Calculated properties

| formula | symmetry | case | method | work function [eV] |
|---|---|---|---|---|
| Ni2Si3 | P63/mmc | (0001) surface, ending in Si over Ni | DFT-r2SCAN | 4.5 |
| NiCeGe2 (001) | Cmcm | top layer NiCeGe2, then NiCeGe2 | DFT-r2SCAN | 3.9 |